Calculated properties

a-InGaZnO4 at a low density of 5.24 g/cm³, O atom (neighbours Ga at 1.84 Å (which has 4 O), Zn at 1.86 Å (3 O), In at 2.17 Å (4 O); 2.33 Å from the defect) at an O vacancy (charge +1; the missing O was bonded to 1 In and 3 Zn; nearest metals In at 1.9 Å, Zn at 2.3 Å, Zn at 2.3 Å, Zn at 2.5 Å and Ga at 3.8 Å)
functional: r2SCAN meta-GGA
remark: a learned potential made the glass; this form is never the stable one in HSE06
s-orbital spin population in the atom's PAW sphere: 0.009 electrons
p contribution to the atom's net spin in its projector augmented-wave (PAW) sphere: 0.049 electrons

amorphous In-Ga-Zn oxide (In:Ga:Zn = 1:3:2), In atom (neighbours O at 2.08, 2.09, 2.16, 2.18 and 2.45 Å; nearest metal Ga at 3.08 Å; 5.64 Å from the defect) at an O vacancy (charge +1; the missing O was bonded to 1 In, 1 Ga and 1 Zn; nearest metals In at 2.3 Å, Zn at 2.3 Å, Ga at 2.6 Å, Zn at 3.2 Å and Ga at 3.6 Å)
functional: LAK on r²SCAN geometries
remark: a learned potential made the glass; it may ionize in a larger cell; this form is never the stable one in HSE06
s-orbital spin population in the atom's PAW sphere: 0.004 electrons
p contribution to the atom's net spin in its projector augmented-wave (PAW) sphere: 0.000 electrons
atomic d spin population ρ_d within the PAW radius: 0.000 electrons

amorphous Ga2O3, Ga atom (neighbours O at 1.85, 1.86 and 1.87 Å; H at 1.93 Å; nearest metal Ga at 2.71 Å; 1.65 Å from the defect) at an O vacancy holding one H (charge 0; as H on metal; the missing O was bonded to 3 Ga; nearest metals Ga at 1.6 Å, Ga at 1.8 Å, Ga at 2.0 Å, Ga at 3.2 Å and Ga at 3.4 Å)
functional: r2SCAN meta-GGA
remark: a learned potential made the glass; this form is never the stable one in HSE06
s-orbital spin population in the atom's PAW sphere: 0.061 electrons
p contribution to the atom's net spin in its projector augmented-wave (PAW) sphere: 0.061 electrons
atomic d spin population ρ_d within the PAW radius: 0.010 electrons

amorphous Ga-Zn-O with Ga:Zn = 1:1, O atom (neighbours Ga at 1.86 Å (which has 4 O), Ga at 1.88 Å (4 O), Ga at 1.92 Å (3 O); 3.09 Å from the defect) at an O vacancy (charge +1; the missing O was bonded to 2 Ga and 1 Zn; nearest metals Ga at 1.8 Å, Zn at 2.2 Å, Ga at 2.9 Å, Zn at 2.9 Å and Ga at 3.2 Å)
functional: HSE06 on r²SCAN geometries
remark: a learned potential made the glass; this form is never the stable one in HSE06
s-orbital spin population in the atom's PAW sphere: 0.006 electrons
p contribution to the atom's net spin in its projector augmented-wave (PAW) sphere: 0.034 electrons

a-In–Ga–Zn–O with cation ratio In:Ga:Zn = 3:1:2, O atom (neighbours Zn at 2.04 Å (which has 5 O), Zn at 2.05 Å (5 O), In at 2.12 Å (3 O), In at 2.20 Å (6 O); 2.85 Å from the defect) at an O vacancy holding one H (charge 0; as H on metal; the missing O was bonded to 3 In; nearest metals In at 2.0 Å, In at 2.2 Å, In at 2.4 Å, Zn at 3.4 Å and Zn at 3.5 Å)
functional: LAK on r²SCAN geometries
remark: a learned potential made the glass; it may ionize in a larger cell; this form is never the stable one in HSE06
s-orbital spin population in the atom's PAW sphere: 0.005 electrons
p contribution to the atom's net spin in its projector augmented-wave (PAW) sphere: 0.045 electrons

amorphous Ga-Zn-O with Ga:Zn = 1:5, Ga atom (neighbours O at 1.79, 1.84 and 1.85 Å; nearest metal Zn at 2.94 Å; 1.78 Å from the defect) with the most spin in its sphere at an O vacancy (charge +1; the missing O was bonded to 1 Ga and 2 Zn; nearest metals Ga at 1.8 Å, Zn at 1.9 Å, Zn at 2.0 Å, Zn at 3.2 Å and Ga at 3.2 Å)
functional: r2SCAN meta-GGA
remark: a learned potential made the glass; this form is never the stable one in HSE06
s-orbital spin population in the atom's PAW sphere: 0.028 electrons
p contribution to the atom's net spin in its projector augmented-wave (PAW) sphere: 0.053 electrons
atomic d spin population ρ_d within the PAW radius: 0.015 electrons

a-In–Ga–Zn–O with cation ratio In:Ga:Zn = 2:1:2, O atom (neighbours Zn at 2.05 Å (which has 4 O), In at 2.16 Å (5 O), In at 2.28 Å (5 O), In at 2.38 Å (5 O); 2.35 Å from the defect) with the most spin in its sphere at interstitial H (charge 0; as H on metal; nearest metals Zn at 1.7 Å, In at 2.0 Å, Zn at 3.1 Å, In at 3.2 Å and Ga at 3.3 Å)
functional: HSE06 on r²SCAN geometries
remark: a learned potential made the glass; the structure isn't a minimum in HSE06; this form is never the stable one in HSE06
s-orbital spin population in the atom's PAW sphere: 0.005 electrons
p contribution to the atom's net spin in its projector augmented-wave (PAW) sphere: 0.202 electrons

a-In–Ga–Zn–O with cation ratio In:Ga:Zn = 1:4:1, Ga atom (neighbours O at 1.83, 1.88 and 1.95 Å; nearest metal Zn at 3.04 Å; 1.77 Å from the defect) with the most spin in its sphere at an O vacancy (charge +1; the missing O was bonded to 3 Ga; nearest metals Ga at 1.8 Å, Ga at 2.4 Å, Ga at 2.8 Å, Ga at 2.9 Å and Ga at 3.1 Å)
functional: LAK on r²SCAN geometries
remark: a learned potential made the glass; this form is never the stable one in HSE06
s-orbital spin population in the atom's PAW sphere: 0.161 electrons
p contribution to the atom's net spin in its projector augmented-wave (PAW) sphere: 0.129 electrons
atomic d spin population ρ_d within the PAW radius: -0.002 electrons

amorphous Ga-Zn-O with Ga:Zn = 5:1, Zn atom (neighbours O at 1.91, 1.91, 1.95 and 2.48 Å; nearest metal Ga at 3.02 Å; 4.51 Å from the defect) at an O vacancy (charge +1; the missing O was bonded to 3 Ga; nearest metals Ga at 1.7 Å, Ga at 1.8 Å, Ga at 2.3 Å, Ga at 3.4 Å and Ga at 3.4 Å)
functional: r2SCAN meta-GGA
remark: a learned potential made the glass; this form is never the stable one in HSE06
s-orbital spin population in the atom's PAW sphere: 0.003 electrons
p contribution to the atom's net spin in its projector augmented-wave (PAW) sphere: 0.002 electrons
atomic d spin population ρ_d within the PAW radius: 0.003 electrons

a-In–Ga–Zn–O with cation ratio In:Ga:Zn = 1:1:2, In atom (neighbours O at 2.05, 2.15, 2.15, 2.26, 2.31 and 2.36 Å; nearest metal Zn at 3.02 Å; 5.19 Å from the defect) at an O vacancy (charge +1; the missing O was bonded to 1 In and 2 Zn; nearest metals Zn at 1.9 Å, In at 2.0 Å, Zn at 2.4 Å, Zn at 2.8 Å and In at 3.4 Å)
functional: HSE06 on r²SCAN geometries
remark: a learned potential made the glass; this form is never the stable one in HSE06
s-orbital spin population in the atom's PAW sphere: 0.005 electrons
p contribution to the atom's net spin in its projector augmented-wave (PAW) sphere: 0.002 electrons
atomic d spin population ρ_d within the PAW radius: 0.001 electrons

a-In–Ga–Zn–O with cation ratio In:Ga:Zn = 1:1:4, In atom (neighbours O at 2.02, 2.05 and 2.07 Å; nearest metal Zn at 3.10 Å; 1.91 Å from the defect) with the most spin in its sphere at an O vacancy (charge +1; the missing O was bonded to 1 In and 2 Zn; nearest metals Zn at 1.8 Å, In at 1.9 Å, Zn at 1.9 Å, Zn at 2.9 Å and In at 3.0 Å)
functional: HSE06 on r²SCAN geometries
remark: a learned potential made the glass; this form is never the stable one in HSE06
s-orbital spin population in the atom's PAW sphere: 0.048 electrons
p contribution to the atom's net spin in its projector augmented-wave (PAW) sphere: 0.062 electrons
atomic d spin population ρ_d within the PAW radius: 0.010 electrons

amorphous Ga-Zn-O with Ga:Zn = 1:2, Ga atom (neighbours O at 1.85, 1.85, 1.85 and 1.87 Å; nearest metal Ga at 2.73 Å; 4.3 Å from the defect) at an O vacancy (charge +1; the missing O was bonded to 1 Ga and 3 Zn; nearest metals Ga at 2.0 Å, Zn at 2.2 Å, Zn at 2.3 Å, Zn at 2.7 Å and Zn at 3.3 Å)
functional: HSE06 on r²SCAN geometries
remark: a learned potential made the glass; this form is never the stable one in HSE06
s-orbital spin population in the atom's PAW sphere: 0.003 electrons
p contribution to the atom's net spin in its projector augmented-wave (PAW) sphere: -0.001 electrons
atomic d spin population ρ_d within the PAW radius: 0.002 electrons